First-principles data

When VO (vanadium monoxide) (space group #38) is calculated with r²SCAN, the total magnetic moment per atom is 0.00 Bohr magnetons per atom.
When Hf(TeO3)F2 (space group P-1) is calculated with r2SCAN+D4, the total magnetic moment per atom is 0.00 Bohr magnetons per atom.
When RhAsTe (space group #31) is calculated with r²SCAN, the total magnetic moment per atom is 0.00 Bohr magnetons per atom.
We ran r2SCAN+U on La$_2$FeScO$_6$ (space group #148) and found that its total magnetic moment per atom is 0.00 Bohr magnetons per atom.